C4H8Cl2N8Zn (space group P2_1/c) (at p = 6 GPa) was studied in r²SCAN+D3(BJ), where its mean electron mass equals 1.94 electron masses.
Within HSE06+D3(BJ), N (space group P-1) (-0.75% uniaxial strain along [010]) is found to have a mean electron mass of 1.21 electron masses.
Within vdW-DF-C09, Hf3ZrO8 (space group P-4m2) (-1% biaxial strain parallel to (001)) is found to have a mean electron mass of 1.02 electron masses.
Al3N2As (space group Cmc2_1) (+1.5% biaxial strain parallel to (001)) was studied in PBEsol, where its mean electron mass equals 0.33 electron masses.
aluminium tetraoxycarbide (space group Cmc2_1) (shear strain of +4.5% between the [010] and [100] directions) was studied in r2SCAN, where its mean electron mass equals 0.39 electron masses.
Within PBEsol, MgCdZn2O4 (space group R3m) (+3% biaxial strain parallel to (11-20)) (remark: doubtful: the gap is so narrow that the bands may be inverted) is found to have a mean electron mass of 0.11 electron masses.
Within LMBJ, Sr2AuAsO6 (space group C2/m) (+1.5% biaxial strain parallel to (010)) is found to have a mean electron mass of 2.74 electron masses.
indium selenobromide (space group P6_3mc) was studied in PBEsol+D3 (remark: doubtful), where its mean electron mass equals 0.42 electron masses.
C8H18N2Te4 (space group C2/m) (+0.75% biaxial strain parallel to (100)) was studied in HSE12, where its mean electron mass equals 1.16 electron masses.
Within HLE17, a sheet of NbSe2Cl2 (+2% uniaxial strain in its plane, at right angles to a shortest lattice vector, other dimensions held) is found to have a mean electron mass of 1.45 electron masses.
WMo3Se8 (space group P-6m2) (-3% biaxial strain in the (0001) plane) was studied in r²SCAN+D3(BJ), where its mean electron mass equals 0.48 electron masses.
Within r2SCAN, scandium dioxide (space group C2/m) is found to have a mean electron mass of 1.55 electron masses.